Calculated properties

Calculations on cleavage through a sheet of Ge on Cu sites in the (100) plane of Cu [Fm-3m] (1 Ge per 4 primitive in-plane unit cells (planar density 3.92 × 10¹⁴ cm⁻²), electrically neutral cell, fracture plane between layers 1.79 Å apart, Ge inside the crystal before fracture) with r2SCAN yield a net Bader charge of germanium of -0.01 e and a shortest Ge-Cu interatomic distance of 2.527 angstrom. Calculations on layered hexagonal (held flat) AlN with Ga on 4.17% of the cation sites and Y on 4.17% of the cation sites (stress-free, one quasi-random Al44Ga2Y2N48 cell) with r2SCAN (remark: not checked against measurements) yield a lattice parameter a of 3.325 angstrom and a unit-cell parameter c of 4.212 angstrom.